Computed values

Compound  Space group  System  Functional  Remark  Result  experiment
Ti$_4$NbRuC$_3$N$_3$  #6  -  WC  -  density of states within about 0.4 eV of the Fermi energy 0.308 states/eV per atom  -
C54-TiSi$_2$  -  $\mathrm{In_{Si}}$, biaxial ε$_∥$ = +2.4% on (001), doping level 1/24  DFT-LDA  doubtful: it includes the strain energy of another functional's geometry  energy of substitution 1.2 eV  -
NiCuAl (100)  #44  thickness t = 6.8 Å  DFT-LDA  -  vacuum work function 4.2 eV  -
cubic Ag$_2$O (111)  -  thickness t = 8.2 Å  HSE06+D3(BJ)  -  calculated electronic band gap 1.5 eV  bulk Ag2O (Pn-3m): band gap 1.35 eV (approximate)
L11 PtCu (11$\bar{2}$0)  -  thickness t = 9.6 Å  EAM (force field)  -  surface formation energy 2.6 J/m2  -
TlBS3  P21/c  (010) surface, 11.8 Å film  DFT-LDA  doubtful: it includes the strain energy of another functional's geometry  surface formation energy 0.1 J/m2  -
Ta5NbSb2  P-4m2  -  DFT (r2SCAN)  -  ρ$_{calc}$ 14.04 g/cm3; average distance from each atom to its closest neighbor 2.713 angstrom; a-axis lattice constant 5.280 angstrom; lattice parameter c 5.266 angstrom; average distance from Nb to its 14 nearest neighbors 3.067 angstrom; average distance from Ta to its 14 nearest neighbors 3.065 angstrom  -
OsCoSb$_4$ (110)  #10  thickness t = 11.3 Å  DFT (PBE)  -  calculated electronic band gap 0.0 eV  -